{"formula": "AgBiPCl", "sg": "Pmn21", "case": "+1.5% uniaxial strain along [100], other dimensions held", "xc": "PBE+D3(BJ)", "computed bandgap [eV]": 0.7}
{"formula": "YF3", "sg": "Pm-3m", "xc": "PBE0", "computed bandgap [eV]": 10.1}